DFT results

Formula	Symmetry	Functional	Remark	Elastic stiffness c11 [GPa]	Elastic stiffness c12 [GPa]	Elastic stiffness c13 [GPa]	Elastic stiffness c33 [GPa]	Elastic stiffness c44 [GPa]
trigonal C4TaTi2V3	P-3m1	MACE-MPA-0 (machine-learned potential)	doubtful: the cell is unstable against strain in DFT	355.1	96.38	83.10	382.6	-248.4
rhombohedral Ge5In2	R-3m	PET-OMat-S (machine-learned potential)	-	60.46	42.94	18.88	46.63	8.30